Relaxed structures from a DFT study of a Ga vacancy near the interface of pseudomorphic Al0.25Ga0.75N on GaN(0001)

They can include metastable forms and reference structures, such as a clean host or a free molecule. Learned potentials proposed many of the starting structures, and made any amorphous part.

A periodic cell (Al40Ga279N320, charge -2, net moment 1 μB), relaxed in HSE06:
639
Lattice="12.7344 11.0283 0 -12.7344 11.0283 0 0 0 25.7721" pbc="T T T"
N 0.001 1.839 0.702
N -4.776 4.594 0.713
N -1.591 4.595 0.707
N 1.589 4.597 0.699
N 4.778 4.595 0.704
N -6.367 7.351 0.666
N -3.184 7.354 0.713
N 0 7.353 0.667
N 3.183 7.355 0.711
N 6.366 7.352 0.667
N -11.141 10.106 0.695
N -7.959 10.106 0.696
N -4.774 10.108 0.71
N -1.594 10.109 0.713
N 1.593 10.109 0.713
N 4.773 10.109 0.713
N 7.96 10.108 0.711
N 11.137 10.106 0.698
N -9.55 12.866 0.651
N -6.367 12.869 0.703
N -3.185 12.866 0.667
N -0.001 12.869 0.714
N 3.183 12.867 0.669
N 6.368 12.869 0.713
N 9.549 12.867 0.663
N -4.78 15.621 0.712
N -1.592 15.622 0.712
N 1.589 15.624 0.713
N 4.778 15.623 0.713
N -3.185 18.381 0.711
N -0.001 18.377 0.66
N 3.183 18.38 0.704
Ga -3.181 3.669 1.342
Ga 0.004 3.676 1.343
Ga 3.183 3.667 1.338
Ga -4.782 6.437 1.341
Ga -1.587 6.434 1.341
Ga 1.588 6.433 1.34
Ga 4.779 6.431 1.342
Ga -6.373 9.187 1.341
Ga -0.001 9.184 1.341
Ga 6.368 9.184 1.341
Ga -11.129 11.945 1.341
Ga -7.967 11.948 1.339
Ga 7.966 11.95 1.341
Ga 11.14 11.946 1.33
Ga -4.777 11.951 1.343
Ga -1.599 11.951 1.341
Ga 1.596 11.951 1.341
Ga 4.771 11.951 1.341
Ga -3.187 14.699 1.342
Ga 3.183 14.702 1.342
Ga -4.781 17.462 1.342
Ga -1.585 17.466 1.343
Ga 1.586 17.47 1.345
Ga 4.777 17.468 1.343
Ga 0.001 20.214 1.338
Ga -9.551 9.192 1.351
Ga -3.187 9.191 1.354
Ga 3.184 9.189 1.353
Ga 9.554 9.19 1.353
Ga -6.373 14.701 1.357
Ga -0.001 14.707 1.355
Ga 6.368 14.706 1.354
N -3.179 3.671 3.297
N 0.004 3.679 3.286
N 3.179 3.684 3.27
N -4.776 6.432 3.295
N -1.589 6.433 3.295
N 1.589 6.438 3.293
N 4.777 6.435 3.293
N -9.542 9.189 3.278
N -6.364 9.185 3.292
N -3.183 9.19 3.303
N 0 9.19 3.295
N 3.183 9.193 3.303
N 6.366 9.19 3.295
N 9.547 9.188 3.301
N -11.132 11.942 3.276
N -7.957 11.939 3.271
N -4.775 11.947 3.293
N -1.594 11.949 3.295
N 1.594 11.95 3.295
N 7.963 11.948 3.295
N 11.14 11.942 3.278
N 4.774 11.95 3.295
N -6.373 14.701 3.303
N -3.187 14.7 3.295
N 0 14.706 3.304
N 3.183 14.704 3.296
N 6.369 14.704 3.304
N -4.78 17.46 3.295
N -1.592 17.46 3.293
N 1.589 17.467 3.295
N 4.777 17.462 3.294
N -0.012 20.213 3.27
Ga 0.029 1.819 3.889
Ga -4.769 4.594 3.936
Ga -1.581 4.589 3.937
Ga 1.601 4.589 3.933
Ga 4.761 4.585 3.948
Ga 3.185 7.349 3.934
Ga 6.365 7.35 3.939
Ga -6.37 7.354 3.94
Ga -3.183 7.35 3.935
Ga 0.002 7.351 3.939
Ga -7.968 10.114 3.937
Ga -4.782 10.11 3.936
Ga -1.593 10.11 3.935
Ga 1.591 10.111 3.934
Ga 4.777 10.11 3.935
Ga 7.961 10.108 3.936
Ga 11.153 10.104 3.933
Ga -6.387 12.856 3.95
Ga -3.191 12.864 3.94
Ga -0.002 12.868 3.935
Ga 3.184 12.87 3.938
Ga 6.371 12.866 3.935
Ga 9.563 12.86 3.94
Ga -4.784 15.618 3.938
Ga -1.597 15.626 3.937
Ga 1.592 15.634 3.938
Ga 4.775 15.629 3.937
Ga -3.184 18.376 3.935
Ga 3.181 18.398 3.95
Ga -11.142 10.108 3.986
Ga -9.551 12.864 3.989
Ga 0 18.395 3.951
N -0.224 1.967 5.797
N -11.161 9.95 5.831
N -9.424 12.959 5.833
N -4.768 4.592 5.892
N -1.589 4.605 5.893
N 1.599 4.613 5.886
N 4.789 4.637 5.894
N -6.36 7.348 5.893
N -3.181 7.353 5.89
N 0.002 7.358 5.893
N 3.185 7.365 5.89
N 6.371 7.366 5.892
N -7.955 10.106 5.885
N -4.773 10.103 5.891
N -1.59 10.109 5.891
N 1.591 10.114 5.89
N 4.776 10.114 5.891
N 7.959 10.11 5.891
N 11.132 10.094 5.886
N -6.34 12.857 5.895
N -3.176 12.859 5.892
N 0.002 12.865 5.89
N 3.184 12.867 5.892
N 6.368 12.864 5.89
N 9.545 12.862 5.894
N -4.778 15.621 5.891
N -1.602 15.608 5.891
N 1.592 15.621 5.891
N 4.783 15.614 5.891
N -0.029 18.345 5.896
N -3.192 18.372 5.89
N 3.204 18.357 5.895
Ga 3.189 3.639 6.518
Ga -3.173 3.672 6.528
Ga -4.774 6.434 6.526
Ga -1.591 6.439 6.528
Ga 1.601 6.435 6.528
Ga 4.78 6.442 6.529
Ga -9.595 9.231 6.511
Ga -6.384 9.198 6.524
Ga -3.188 9.191 6.526
Ga 0 9.192 6.527
Ga 3.184 9.194 6.527
Ga 6.37 9.195 6.527
Ga 9.554 9.18 6.527
Ga -4.779 11.944 6.527
Ga -1.59 11.947 6.526
Ga 7.958 11.944 6.529
Ga -8.018 11.963 6.512
Ga 1.592 11.95 6.526
Ga 4.776 11.95 6.526
Ga -6.385 14.693 6.516
Ga -3.193 14.696 6.525
Ga -0.001 14.708 6.524
Ga 3.184 14.71 6.525
Ga 6.372 14.703 6.527
Ga -1.599 17.449 6.528
Ga -4.781 17.456 6.525
Ga 1.592 17.479 6.516
Ga 4.776 17.461 6.527
Ga 0.035 20.23 6.518
Ga 0.032 3.713 6.556
Ga 11.128 11.901 6.556
N -3.184 3.677 8.486
N -0.004 3.689 8.496
N 3.187 3.692 8.486
N -4.775 6.433 8.484
N -1.594 6.438 8.485
N 1.592 6.439 8.486
N 4.776 6.443 8.488
N -9.551 9.185 8.485
N -6.368 9.189 8.484
N -3.184 9.191 8.486
N 0 9.193 8.484
N 3.183 9.195 8.486
N 6.366 9.195 8.485
N 9.546 9.188 8.489
N -7.956 11.947 8.482
N -4.772 11.945 8.486
N -1.59 11.947 8.484
N 1.591 11.948 8.483
N 4.774 11.949 8.484
N 7.954 11.948 8.486
N 11.13 11.943 8.494
N -6.369 14.705 8.483
N -3.187 14.701 8.484
N -0.001 14.703 8.485
N 3.183 14.704 8.483
N 6.368 14.703 8.487
N -4.779 17.461 8.484
N -1.6 17.453 8.488
N 1.59 17.459 8.481
N 4.778 17.456 8.486
N -0.012 20.207 8.486
N -11.161 11.957 8.666
Ga 0.026 1.822 9.11
Ga -4.773 4.596 9.117
Ga -1.59 4.596 9.122
Ga 1.602 4.588 9.12
Ga 4.768 4.593 9.111
Ga -6.371 7.356 9.112
Ga -3.185 7.353 9.118
Ga 0.001 7.351 9.116
Ga 3.184 7.351 9.118
Ga 6.367 7.354 9.116
Ga -7.975 10.118 9.105
Ga -4.784 10.11 9.115
Ga -1.593 10.11 9.117
Ga 1.59 10.111 9.118
Ga 4.776 10.111 9.118
Ga 7.961 10.11 9.119
Ga 11.155 10.105 9.12
Ga -11.149 10.152 9.072
Ga -9.591 12.849 9.07
Ga -6.382 12.86 9.107
Ga -3.189 12.864 9.115
Ga -0.001 12.867 9.117
Ga 3.182 12.869 9.115
Ga 6.367 12.865 9.119
Ga 9.553 12.865 9.12
Ga -4.782 15.62 9.113
Ga -1.597 15.622 9.117
Ga 1.592 15.63 9.113
Ga 4.774 15.627 9.117
Ga -3.185 18.377 9.117
Ga -0.001 18.386 9.108
Ga 3.18 18.392 9.107
N -0.033 1.854 11.107
N -4.775 4.597 11.078
N -1.601 4.605 11.082
N 1.592 4.602 11.084
N 4.776 4.606 11.078
N -6.367 7.351 11.072
N -3.186 7.353 11.078
N -0.002 7.356 11.074
N 3.182 7.354 11.079
N 6.367 7.356 11.074
N -11.149 10.083 11.092
N -7.957 10.11 11.077
N -4.778 10.11 11.078
N -1.59 10.111 11.078
N 1.588 10.112 11.078
N 4.776 10.113 11.079
N 7.954 10.112 11.08
N 11.14 10.11 11.084
N -9.53 12.882 11.087
N -6.362 12.865 11.076
N -3.182 12.865 11.073
N 0 12.863 11.078
N 3.182 12.866 11.072
N 6.363 12.864 11.079
N 9.54 12.868 11.077
N -4.773 15.625 11.077
N -1.597 15.62 11.079
N 1.593 15.622 11.076
N 4.773 15.621 11.078
N -3.187 18.377 11.079
N -0.006 18.372 11.073
N 3.185 18.37 11.075
Ga -11.142 11.948 11.64
Ga -3.184 3.675 11.712
Ga -0.004 3.677 11.705
Ga 3.186 3.67 11.707
Ga -4.78 6.436 11.71
Ga -1.592 6.437 11.713
Ga 1.589 6.433 11.712
Ga 4.777 6.435 11.71
Ga -9.558 9.191 11.691
Ga -6.375 9.191 11.706
Ga -3.188 9.193 11.7
Ga -0.002 9.189 11.712
Ga 3.182 9.191 11.701
Ga 6.367 9.189 11.712
Ga 9.552 9.191 11.7
Ga -4.777 11.949 11.707
Ga -1.595 11.949 11.711
Ga 1.592 11.95 11.712
Ga 4.771 11.95 11.713
Ga 7.958 11.949 11.713
Ga -7.966 11.953 11.703
Ga 11.137 11.951 11.717
Ga -6.371 14.703 11.694
Ga -3.187 14.701 11.71
Ga -0.001 14.706 11.699
Ga 3.182 14.704 11.71
Ga 6.366 14.705 11.7
Ga -4.779 17.462 11.71
Ga -1.591 17.461 11.709
Ga 1.589 17.465 11.705
Ga 4.774 17.464 11.707
Ga 0.005 20.215 11.707
N -3.186 3.643 13.678
N 3.183 3.65 13.68
N -0.003 3.685 13.66
N -4.806 6.451 13.676
N -1.564 6.454 13.678
N 1.56 6.456 13.677
N 4.804 6.454 13.676
N -9.548 9.186 13.653
N -6.366 9.154 13.674
N -3.184 9.192 13.652
N -0.001 9.158 13.676
N 3.182 9.193 13.652
N 6.364 9.157 13.677
N 9.546 9.189 13.653
N -11.115 11.966 13.654
N -7.985 11.963 13.677
N -4.745 11.965 13.675
N -1.622 11.965 13.676
N 1.621 11.966 13.676
N 4.743 11.966 13.676
N 7.985 11.965 13.678
N 11.104 11.962 13.685
N -6.368 14.705 13.65
N -3.185 14.669 13.675
N -0.001 14.704 13.651
N 3.182 14.669 13.675
N 6.366 14.704 13.652
N -4.808 17.479 13.676
N -1.565 17.476 13.676
N 1.56 17.477 13.674
N 4.805 17.477 13.674
N -0.007 20.179 13.68
Ga 0.005 1.836 14.27
Ga -4.778 4.595 14.288
Ga -1.591 4.596 14.289
Ga 1.59 4.596 14.287
Ga 4.775 4.595 14.285
Al -6.369 7.353 14.272
Ga -3.186 7.355 14.288
Al -0.001 7.354 14.275
Ga 3.183 7.355 14.288
Al 6.366 7.353 14.274
Ga -11.143 10.116 14.266
Ga -7.962 10.109 14.282
Ga -4.777 10.109 14.285
Ga -1.595 10.109 14.288
Ga 1.592 10.109 14.289
Ga 4.772 10.109 14.289
Ga 7.96 10.109 14.289
Ga 11.14 10.107 14.287
Al -9.557 12.864 14.254
Ga -6.37 12.867 14.284
Al -3.186 12.866 14.273
Ga -0.002 12.869 14.288
Al 3.182 12.867 14.275
Ga 6.365 12.869 14.289
Al 9.549 12.866 14.277
Ga -4.78 15.622 14.286
Ga -1.593 15.622 14.287
Ga 1.589 15.624 14.286
Ga 4.776 15.624 14.287
Ga -3.185 18.382 14.287
Al -0.002 18.381 14.272
Ga 3.182 18.384 14.284
N -0.002 1.874 16.24
N -4.808 4.578 16.248
N -1.565 4.58 16.249
N 1.56 4.581 16.248
N 4.806 4.58 16.247
N -6.368 7.352 16.17
N -3.185 7.388 16.247
N -0.002 7.354 16.173
N 3.183 7.389 16.247
N 6.366 7.354 16.172
N -11.114 10.092 16.238
N -7.989 10.091 16.245
N -4.746 10.092 16.246
N -1.623 10.093 16.247
N 1.621 10.093 16.248
N 4.743 10.093 16.248
N 7.987 10.092 16.248
N 11.109 10.091 16.248
N -9.552 12.867 16.162
N -6.367 12.903 16.246
N -3.184 12.866 16.171
N -0.001 12.901 16.247
N 3.182 12.866 16.172
N 6.365 12.902 16.248
N 9.546 12.868 16.174
N -4.806 15.606 16.246
N -1.563 15.605 16.247
N 1.56 15.604 16.246
N 4.804 15.605 16.247
N -3.185 18.415 16.247
N -0.002 18.378 16.171
N 3.182 18.413 16.245
Ga -3.186 3.669 16.848
Al -0.001 3.675 16.838
Ga 3.182 3.666 16.84
Ga -4.785 6.438 16.847
Ga -1.587 6.438 16.848
Ga 1.584 6.438 16.847
Ga 4.781 6.437 16.846
Al -9.554 9.191 16.835
Ga -6.369 9.183 16.844
Al -3.186 9.191 16.843
Ga -0.002 9.183 16.849
Al 3.182 9.191 16.845
Ga 6.366 9.182 16.848
Al 9.55 9.19 16.843
Ga -11.137 11.951 16.835
Ga -7.969 11.952 16.838
Ga -4.771 11.952 16.845
Ga -1.601 11.952 16.848
Ga 1.597 11.952 16.849
Ga 4.767 11.952 16.849
Ga 7.965 11.952 16.848
Ga 11.136 11.952 16.841
Al -6.368 14.705 16.841
Ga -3.185 14.696 16.846
Al -0.001 14.705 16.844
Ga 3.182 14.697 16.848
Al 6.365 14.705 16.844
Ga -4.784 17.466 16.846
Ga -1.586 17.466 16.846
Ga 1.583 17.466 16.845
Ga 4.781 17.466 16.845
Ga 0.001 20.212 16.839
N -0.002 3.677 18.733
N -9.552 9.19 18.731
N -3.184 9.191 18.737
N 3.182 9.192 18.738
N 9.548 9.19 18.737
N -6.368 14.705 18.735
N -0.001 14.704 18.737
N 6.366 14.704 18.738
N -3.186 3.639 18.806
N 3.183 3.639 18.801
N -4.809 6.452 18.805
N -1.561 6.453 18.806
N 1.558 6.454 18.806
N 4.807 6.453 18.805
N -6.367 9.152 18.803
N -0.001 9.154 18.807
N 6.365 9.153 18.806
N -11.111 11.966 18.798
N -7.992 11.966 18.799
N -4.743 11.966 18.804
N -1.625 11.966 18.806
N 1.623 11.967 18.807
N 4.741 11.967 18.807
N 7.989 11.966 18.807
N 11.108 11.967 18.802
N -3.185 14.667 18.805
N 3.182 14.667 18.806
N -4.81 17.48 18.805
N -1.561 17.479 18.805
N 1.558 17.479 18.804
N 4.807 17.48 18.804
N -0.001 20.18 18.801
Ga 0 1.845 19.403
Ga -4.783 4.592 19.41
Ga -1.586 4.591 19.407
Ga 1.584 4.591 19.404
Ga 4.78 4.591 19.405
Al -6.368 7.353 19.407
Ga -3.185 7.361 19.41
Al -0.001 7.353 19.409
Ga 3.183 7.36 19.409
Al 6.366 7.352 19.408
Ga -11.137 10.106 19.401
Ga -7.968 10.106 19.403
Ga -4.77 10.106 19.408
Ga -1.6 10.106 19.41
Ga 1.597 10.106 19.411
Ga 4.768 10.106 19.411
Ga 7.964 10.105 19.409
Ga 11.136 10.106 19.404
Al -9.552 12.866 19.401
Ga -6.369 12.874 19.405
Al -3.185 12.867 19.408
Ga -0.001 12.875 19.411
Al 3.182 12.867 19.41
Ga 6.366 12.875 19.411
Al 9.55 12.866 19.406
Ga -4.783 15.619 19.408
Ga -1.587 15.62 19.409
Ga 1.584 15.62 19.409
Ga 4.781 15.62 19.41
Ga -3.185 18.388 19.408
Al -0.001 18.381 19.405
Ga 3.182 18.389 19.405
N -6.368 7.351 21.296
N -0.001 7.354 21.297
N 6.367 7.353 21.297
N -9.551 12.867 21.29
N -3.184 12.867 21.297
N 3.182 12.866 21.299
N 9.549 12.867 21.296
N -0.001 18.379 21.294
N -0.001 1.876 21.36
N -4.809 4.577 21.367
N -1.561 4.577 21.365
N 1.558 4.577 21.362
N 4.807 4.577 21.363
N -3.185 7.39 21.367
N 3.183 7.391 21.366
N -11.111 10.09 21.359
N -7.992 10.09 21.36
N -4.743 10.091 21.365
N -1.625 10.091 21.368
N 1.623 10.091 21.369
N 4.742 10.091 21.369
N 7.989 10.091 21.367
N 11.108 10.09 21.362
N -6.367 12.904 21.362
N -0.001 12.904 21.369
N 6.366 12.904 21.368
N -4.808 15.605 21.366
N -1.56 15.604 21.367
N 1.558 15.604 21.366
N 4.807 15.604 21.367
N -3.185 18.417 21.366
N 3.183 18.417 21.362
Ga -3.184 3.667 21.971
Al -0.001 3.676 21.969
Ga 3.183 3.667 21.967
Ga -4.784 6.438 21.973
Ga -1.585 6.438 21.972
Ga 1.583 6.437 21.97
Ga 4.782 6.437 21.971
Al -9.552 9.19 21.967
Ga -6.369 9.182 21.969
Al -3.185 9.191 21.974
Ga -0.001 9.182 21.974
Al 3.183 9.19 21.974
Ga 6.367 9.181 21.973
Al 9.55 9.19 21.971
Ga -11.136 11.951 21.965
Ga -7.968 11.952 21.966
Ga -4.77 11.952 21.971
Ga -1.601 11.952 21.974
Ga 1.598 11.952 21.974
Ga 4.767 11.952 21.974
Ga 7.966 11.952 21.972
Ga 11.135 11.952 21.968
Al -6.368 14.704 21.97
Ga -3.185 14.696 21.973
Al -0.001 14.705 21.974
Ga 3.182 14.697 21.974
Al 6.366 14.705 21.974
Ga -4.784 17.465 21.973
Ga -1.585 17.466 21.971
Ga 1.583 17.466 21.97
Ga 4.782 17.467 21.971
Ga 0 20.21 21.967
N -3.185 3.637 23.925
N 3.183 3.637 23.918
N -0.001 3.676 23.859
N -4.81 6.453 23.928
N -1.558 6.454 23.927
N 1.557 6.455 23.924
N 4.809 6.454 23.925
N -6.366 9.149 23.922
N -9.551 9.189 23.855
N -3.184 9.19 23.866
N -0.001 9.152 23.929
N 3.183 9.191 23.866
N 6.366 9.151 23.928
N 9.548 9.189 23.861
N -11.109 11.967 23.916
N -7.993 11.967 23.917
N -4.741 11.967 23.924
N -1.627 11.968 23.929
N 1.625 11.968 23.93
N 4.74 11.968 23.929
N 7.992 11.967 23.927
N 11.107 11.967 23.921
N -6.367 14.705 23.86
N -3.185 14.664 23.928
N -0.001 14.705 23.866
N 3.183 14.665 23.929
N 6.367 14.705 23.866
N -4.811 17.481 23.927
N -1.559 17.48 23.925
N 1.557 17.48 23.922
N 4.81 17.481 23.925
N -0.001 20.177 23.918
Ga 0.002 1.842 24.529
Ga -4.779 4.593 24.535
Ga -1.587 4.592 24.531
Ga 1.588 4.592 24.527
Ga 4.779 4.591 24.531
Al -6.368 7.353 24.542
Ga -3.184 7.358 24.535
Al 0 7.352 24.542
Ga 3.183 7.356 24.533
Al 6.366 7.351 24.543
Ga -11.138 10.106 24.527
Ga -7.965 10.107 24.527
Ga -4.774 10.107 24.534
Ga -1.598 10.107 24.535
Ga 1.595 10.107 24.535
Ga 4.771 10.107 24.535
Ga 7.964 10.106 24.534
Ga 11.138 10.105 24.527
Al -9.551 12.865 24.535
Ga -6.369 12.871 24.531
Al -3.186 12.866 24.543
Ga -0.002 12.873 24.535
Al 3.183 12.868 24.544
Ga 6.368 12.872 24.535
Al 9.551 12.866 24.54
Ga -4.783 15.62 24.535
Ga -1.589 15.622 24.535
Ga 1.586 15.623 24.536
Ga 4.779 15.623 24.535
Ga -3.184 18.385 24.534
Al 0 18.38 24.539
Ga 3.182 18.387 24.531
